Simulation summary

Mn-Pd-Ni compound MnPdNi₂ [C2/m] by DFT (r2SCAN) → average volume per atom 12.5 Å³/atom
Sr-Ir compound Sr₂Ir [Fm3̄m] by DFT (LDA) (remark: without LO-TO splitting) → highest Γ-point phonon frequency 139 cm⁻¹
Ba₂Au₂CoO₂Se₂ [I4/mmm] by DFT-PBEsol → E_form -1.16 eV atom⁻¹
Ga₃BiSeTe₅ [Cm], in the BiSb₃SeTe₅ lattice by HISS → calculated direct gap E_g,dir 0.554 eV